[HSE06] Y4ZnGa3(100) slab in Imm2, no. 44, 4.0 Å thick film: theoretical energy band gap = 0.00 eV
[HISS] ScZrTe(101) slab in P4/nmm, no. 129, 10.9 Å thick film: theoretical energy band gap = 0.00 eV
[HSE06] CaMg2ZnN in P4/mmm, no. 123: theoretical energy band gap = 0.00 eV
[PBEsol] LiCa2NTe in C2/m (remark: doubtful: it relaxed to a cell whose proportions differ from the given one's by over 8%): theoretical energy band gap = 0.27 eV
[PBEsol] Ru5Ir6Co in Immm, no. 71: theoretical energy band gap = 0.00 eV
[HSE06] La2AuCu(100) slab in Pmn21, no. 31, 9.3 Å thick film: theoretical energy band gap = 0.00 eV
[OFR2] LaCu2Ag2Si2 in P2/m, no. 10: theoretical energy band gap = 0.00 eV
[MGGAC] ScRh2Si2 in I4/mmm, no. 139: theoretical energy band gap = 0.00 eV
[LDA] Ge6SnTe8 in R-3, no. 148, 2D form, 2L (remark: doubtful: the gap is so narrow that the bands may be crossed or inverted): theoretical energy band gap = 0.08 eV
[HSEsol] W3Cr2 in P4/mmm, no. 123: theoretical energy band gap = 0.00 eV
[HSE12s] Cu2O in Cmcm, no. 63: theoretical energy band gap = 2.16 eV; vs experimental value: Cu2O (Pn-3m): band gap 2.2 eV (direct)
[rVV10] CuMoO4-III (remark: not the ground state; doubtful: the gap is so narrow that the bands may be crossed or inverted): theoretical energy band gap = 0.04 eV
[r2SCAN] BaZnGe, film with its surfaces parallel to the (11-20) planes, thickness ≈ 9 Å, Ca substituted for the outermost Ba: theoretical energy band gap = 0.18 eV
[MS-PBEl] UFeAs2 in P4/nmm: theoretical energy band gap = 0.00 eV
[HISS] InZnVF6(11-20) slab in P312, no. 149, 5.3 Å thick film: theoretical energy band gap = 4.77 eV
[r2SCAN] Ca4AuSnN2(010) slab in Amm2, no. 38, 7.0 Å thick film: theoretical energy band gap = 0.00 eV
[HSE12] PtB, film with its surfaces parallel to the (100) planes, ca. 8 Å thick: theoretical energy band gap = 0.00 eV
[HSE06] Cs2LaAgI6, (10-10) film, about 7 Å thick, with Cl for the outermost I: theoretical energy band gap = 3.82 eV
[HSE06] ordered Ga0.4Al0.6P0.8As0.2 in Imm2, no. 44: theoretical energy band gap = 2.19 eV
[HISS+SOC] BaInGa2Ge(100) slab in C2, no. 5, 7.2 Å thick film: theoretical energy band gap = 0.00 eV
[PBEsol+SOC] Pd3Cu(0001) slab in P63/mmc, no. 194, 8.9 Å thick film: theoretical energy band gap = 0.00 eV
[HISS] FrNa2SbS4 in I-42m, (100) surface, 7.3 Å film: theoretical energy band gap = 3.89 eV
[HSE06] CoRhF6(11-20) slab in R-3, no. 148, 5.0 Å thick film: theoretical energy band gap = 2.40 eV
[HSE06] Zr3Pd3PtAs4 in Cm, no. 8: theoretical energy band gap = 0.97 eV
[HSE06] Ni7Zn3 in C2/m: theoretical energy band gap = 0.00 eV
[HSE12s] MgCd4Se5 in Cm: theoretical energy band gap = 1.92 eV
[HSE06] BaYPt2 in P4/mmm, no. 123: theoretical energy band gap = 0.00 eV
[HSE06] V4Rh5, film with its surfaces parallel to the (100) planes, ≈8-Å-thick layer, film plane {110} in the underlying cubic frame: theoretical energy band gap = 0.00 eV
[r2SCAN] Bi2Ge2O7 in C2/m, no. 12: theoretical energy band gap = 2.40 eV
[HSE06] Cu5Pd3Sn3 in Cm, no. 8: theoretical energy band gap = 0.00 eV
[r2SCAN+SOC] BaSr3Pd(100) slab in I4mm, no. 107, 9.1 Å thick film: theoretical energy band gap = 0.00 eV
[r2SCAN] VRh(100) slab in Cmmm, no. 65, 11.5 Å thick film: theoretical energy band gap = 0.00 eV